TiN (titanium(III) nitride) (Fm-3m), open-type step running in the [11-2] direction on the (111) facet with nitrogen termination, unreconstructed, one layer high, from the vicinal (7 11 9) surface with terraces 13.4 Å wide, second lowest-energy edge termination in PBEsol at midway chemical potentials, whose least coordinated atom is N with 2 neighbours, stoichiometric, for the N atom with 5 neighbours within 2.53 Å
functional: GGA-PBEsol
outward relaxation perpendicular to the vicinal surface relative to the bulk-terminated position: -0.19 Å
mean bond strain with respect to the bulk crystal: 0.4 %